Computed values

| formula | symmetry | method | result |
|---|---|---|---|
| ScB9N | R-3m | r2SCAN meta-GGA | N_3d(EF) of Sc in states/(eV·Sc atom) 0.54; N_2p(EF) of B in states/(eV·B atom) 0.038; N_2p(EF) of N in states/(eV·N atom) 0.004 |
| Fe3Pt2 | I4/mmm | r2SCAN meta-GGA | wavelength of the dip in reflectivity 690 nm; dip reflectance 56 % |
| Fe2RhO6 | P42/mnm | r2SCAN+U | N_3d(EF) of Fe in states/(eV·Fe atom) 0.12; N_4d(EF) of Rh in states/(eV·Rh atom) 0.36; N_2p(EF) of O in states/(eV·O atom) 0.18 |
| Ca3Ir2Sn4 | C2/m | r2SCAN meta-GGA | reflectance at 450 nm 46 %; reflectance at 550 nm 45 %; reflectance at 633 nm 48 %; reflectance at 650 nm 50 % |
| CrNbO4 | Pbcn | r2SCAN+U | C44 101 GPa; C55 192 GPa; C66 105 GPa |
| CsPaPt2Sb2 | P-3m1 | r2SCAN+rVV10 | optical absorption per unit volume of a small spherical particle in water between 400 and 700 nm 13 μm²/μm³; optical absorption per unit volume of a small spherical particle in water between 700 and 1350 nm 4.8 μm²/μm³ |
| Ba4AuZn2 | Cmcm | r2SCAN meta-GGA | magnetic moment per atom 0.03 μB/atom |
| AgScSnSe3 | Cmcm | r2SCAN meta-GGA | me* along b 0.54 m_0; electron effective mass along c 0.64 m_0; electron m* (∥ a) 0.69 m_0 |